Simulation summary

MoNb2O3 (P4/mmm, tetragonal) was studied in r²SCAN+U, where its enthalpy of formation equals -1.95 eV per atom. The (0001) surface of Be7SiN6 (R-3m) was studied in r²SCAN, where its VBM depth below vacuum equals 5.51 eV. Within HSE06, NaAlGe5 (P1) is found to have a computed band-gap energy of 0.80 eV. Within HSE06, wurtzite aluminum phosphide is found to have a computed minimum vertical gap between the valence and conduction bands of 3.22 eV. In the lab, AlP (zincblende, F-43m) shows a smallest direct gap of 3.62 eV (298 K). NbMgB4 (P6/mmm, hexagonal) (spin-orbit: if heavy) was studied in anisotropic Eliashberg theory in r²SCAN, where its anisotropic Migdal–Eliashberg critical temperature Tc (r²SCAN, SOC-corrected where applicable) equals 20.1 K. Tl4Si2Te5Se (P-1, triclinic) was studied in AMSET without the carriers' screening of phonons (r²SCAN's bands fitted to HSE06's, with spin-orbit coupling), where its Fröhlich scattering fraction for electrons in the impurity-free crystal at 600 K equals 95 %, its AMSET peak σS² along the most favourable axis divided by σS² along the least favourable axis at equal n-type doping and 600 K equals 2.9, its maximum n-type power factor along the best axis at 600 K (AMSET) equals 12.3 μW/(cm K²), its n-type electrical conductivity from AMSET at a carrier density of 10¹⁹ cm⁻³ and T = 600 K equals 18 S/cm and its electron drift mobility μ computed using AMSET at a carrier density of 10¹⁹ cm⁻³ and 600 K equals 11 cm²/(V s). Within r²SCAN+U, Pt2TiO6 (C2/m) is found to have a G of 61 GPa and a Young's modulus of elasticity of 164 GPa. The (110) facet of Nb4Ga2O13 (C2/m, monoclinic) was studied in r²SCAN, where its E_surf equals 0.77 J m⁻².